DFT results

Task: estimate the r²SCAN result for an O–vacancy defect pair (O_C–Vac_C) in 4H-SiC (space group P6_3mc) (in the lowest form on its migration path) (remark: a rival form or path lies close; not checked against measurements).
Answer: lowest eigenvalue of the elastic dipole tensor in charge state 0 (positive for lattice expansion) -22.7 eV, median of the three elastic dipole tensor eigenvalues for the defect with charge 0 (positive when the crystal tends to expand) 4.3 eV and highest principal component of the elastic dipole tensor, P_max (charge state 0, positive for expansion of the host) 13.0 eV

Q: What does DD-r2SCAN give for Pb on Ga's site in wurtzite GaN (space group P63mc) (in its lowest form at each charge) (remark: not checked against measurements)?
A: The lowest principal value of the elastic dipole tensor for q = -1, EF = E_VBM (positive = expansive) is 19.0 eV, the elastic dipole tensor, middle principal component, q = -1, EF at VBM, positive if the defect expands the lattice is 19.0 eV and the largest principal value of the elastic dipole tensor in charge state -1 with the Fermi level at the VBM (positive for lattice expansion) is 24.3 eV.

Q: What does RPBE give for interstitial B (B_i) in bcc Ta (in the lowest form on its migration path) (remark: the same calculation in PBEsol missed its lab check)?
A: The lowest eigenvalue of the elastic dipole tensor (positive for lattice expansion) is 8.8 eV, the P2, elastic dipole tensor eigenvalue with P1 ≤ P2 ≤ P3 (positive for expansion) is 8.8 eV and the largest principal value of the elastic dipole tensor (positive for lattice expansion) is 18.2 eV.

Q: What does HSE06 give for a F–Si defect pair (F_O–Si_Hf) in HfO2 (space group Pca2_1) (in its lowest form at each charge) (remark: not checked against measurements)?
A: The lowest principal value of the elastic dipole tensor for q = +1, EF = E_VBM (positive = expansive) is -0.6 eV, the elastic dipole tensor, middle principal component, q = +1, EF at VBM, positive if the defect expands the lattice is 9.6 eV and the largest principal value of the elastic dipole tensor in charge state +1 with the Fermi level at the VBM (positive for lattice expansion) is 9.9 eV.

Task: estimate the HSE06 result for substitutional O (O_C) in C (space group Fd-3m) (in its lowest form at each charge).
Answer: lowest principal value of the elastic dipole tensor for q = -1, EF = E_VBM (positive = expansive) -3.6 eV, elastic dipole tensor, middle principal component, q = -1, EF at VBM, positive if the defect expands the lattice 17.2 eV and largest principal value of the elastic dipole tensor in charge state -1 with the Fermi level at the VBM (positive for lattice expansion) 28.2 eV

Q: What does PBEsol give for a Ti–vacancy defect pair (Ti_In–Vac_In) in zincblende InP (space group F-43m) (in the lowest form on its migration path) (remark: the same calculation in r2SCAN missed its lab check)?
A: The lowest principal value of the elastic dipole tensor for q = -2, EF = E_VBM (positive = expansive) is -13.8 eV, the elastic dipole tensor, middle principal component, q = -2, EF at VBM, positive if the defect expands the lattice is -13.0 eV and the largest principal value of the elastic dipole tensor in charge state -2 with the Fermi level at the VBM (positive for lattice expansion) is -12.8 eV.

Task: estimate the HSE06 result for Sn on Zr's site in monoclinic ZrO2 (space group P21/c) (in its lowest form at each charge) (remark: the supercell may bias an open shell's anisotropy; not checked against measurements).
Answer: lowest principal value of the elastic dipole tensor for q = +1, EF = E_VBM (positive = expansive) -1.6 eV, elastic dipole tensor, middle principal component, q = +1, EF at VBM, positive if the defect expands the lattice 1.0 eV and largest principal value of the elastic dipole tensor in charge state +1 with the Fermi level at the VBM (positive for lattice expansion) 4.4 eV

Task: estimate the r²SCAN result for a Zn–Li defect pair (Zn_Si–Li_i) in diamond cubic Si (in its lowest form at each charge).
Answer: lowest principal value of the elastic dipole tensor for q = -1, EF = E_VBM (positive = expansive) 3.6 eV, elastic dipole tensor, middle principal component, q = -1, EF at VBM, positive if the defect expands the lattice 3.6 eV and largest principal value of the elastic dipole tensor in charge state -1 with the Fermi level at the VBM (positive for lattice expansion) 4.8 eV

Task: estimate the r²SCAN result for a S–vacancy defect pair (S_O–Vac_O) in β-Ga2O3 (space group C2/m) (in the lowest form on its migration path) (remark: not checked against measurements).
Answer: lowest principal value of the elastic dipole tensor for q = +2, EF = E_VBM (positive = expansive) 11.0 eV, elastic dipole tensor, middle principal component, q = +2, EF at VBM, positive if the defect expands the lattice 18.6 eV and largest principal value of the elastic dipole tensor in charge state +2 with the Fermi level at the VBM (positive for lattice expansion) 25.5 eV

Q: What does DD-r2SCAN give for interstitial F (F_i) in BN (space group F-43m) (in the lowest form on its migration path) (remark: depends on the cell's size; not checked against measurements)?
A: The lowest principal value of the elastic dipole tensor for q = +1, EF = E_VBM (positive = expansive) is 9.3 eV, the elastic dipole tensor, middle principal component, q = +1, EF at VBM, positive if the defect expands the lattice is 12.2 eV and the largest principal value of the elastic dipole tensor in charge state +1 with the Fermi level at the VBM (positive for lattice expansion) is 57.2 eV.

Q: What does RPBE give for Au on Co's site in hcp Co (space group P63/mmc) (remark: this method missed its lab check)?
A: The lowest eigenvalue of the elastic dipole tensor (positive for lattice expansion) is 9.1 eV, the P2, elastic dipole tensor eigenvalue with P1 ≤ P2 ≤ P3 (positive for expansion) is 9.7 eV and the largest principal value of the elastic dipole tensor (positive for lattice expansion) is 9.7 eV.

Q: What does HSE06 give for antisite Zn on the In sublattice (Zn_In) in InGaZnO4 (space group P2/m) (with its cations ordered, in its lowest form at each charge) (remark: not checked against measurements)?
A: The lowest principal value of the elastic dipole tensor for q = -1, EF = E_VBM (positive = expansive) is -6.1 eV, the elastic dipole tensor, middle principal component, q = -1, EF at VBM, positive if the defect expands the lattice is -4.9 eV and the largest principal value of the elastic dipole tensor in charge state -1 with the Fermi level at the VBM (positive for lattice expansion) is -3.7 eV.

Q: What does DD-r2SCAN give for a F–vacancy defect pair (F_O–Vac_O) in cassiterite (SnO2) (in its lowest form at each charge) (remark: the pair may not be bound; not checked against measurements)?
A: The lowest principal value of the elastic dipole tensor for q = +3, EF = E_VBM (positive = expansive) is -13.9 eV, the elastic dipole tensor, middle principal component, q = +3, EF at VBM, positive if the defect expands the lattice is 9.8 eV and the largest principal value of the elastic dipole tensor in charge state +3 with the Fermi level at the VBM (positive for lattice expansion) is 16.2 eV.

Task: estimate the DD-r2SCAN result for La at the Hf position (La_Hf) in HfZrO4 (space group Pc) (an ordered alloy, in its lowest form at each charge) (remark: not checked against measurements).
Answer: lowest principal value of the elastic dipole tensor for q = -1, EF = E_VBM (positive = expansive) 16.6 eV, elastic dipole tensor, middle principal component, q = -1, EF at VBM, positive if the defect expands the lattice 20.2 eV and largest principal value of the elastic dipole tensor in charge state -1 with the Fermi level at the VBM (positive for lattice expansion) 26.3 eV

Task: estimate the PBEsol result for substitutional Be (Be_Ti) in alpha-Ti (remark: this method missed its lab check).
Answer: lowest eigenvalue of the elastic dipole tensor (positive for lattice expansion) -6.5 eV, P2, elastic dipole tensor eigenvalue with P1 ≤ P2 ≤ P3 (positive for expansion) -5.8 eV and largest principal value of the elastic dipole tensor (positive for lattice expansion) -5.8 eV

Q: What does r²SCAN give for Si on Ta's site next to a vacancy of Ta in theta-TaN (space group P-6m2) (in the lowest form on its migration path) (remark: not checked against measurements)?
A: The lowest eigenvalue of the elastic dipole tensor (positive for lattice expansion) is -13.1 eV, the P2, elastic dipole tensor eigenvalue with P1 ≤ P2 ≤ P3 (positive for expansion) is -8.9 eV and the largest principal value of the elastic dipole tensor (positive for lattice expansion) is -8.9 eV.